| compound | system | method | r_min(Y–O), leaving ligand, reactant [Å] | d_max(Y-O) to the leaving ligand in the reactant [Å] | summed Wiberg-Mayer bond order to the departing ligand | QTAIM charge of the leaving ligand in the reactant [e] | unrelaxed electronic dissociation energy [kJ mol⁻¹] |
|---|---|---|---|---|---|---|---|
| gas-phase reaction Y(thd)3 → Y(thd)2 + thd | thd: 2,2,6,6-tetramethyl-3,5-heptanedionato | PBE0-D3(BJ) | 2.231 | 2.239 | 0.87 | -0.78 | 629 |